{"formula": "C", "sg": "Fd-3m", "case": "(111) surface, 8.2 Å film, hydrogen-capped", "xc": "GGA-PBEsol", "surface energy referenced to the bulk and molecular H2 [J/m2]": -0.945}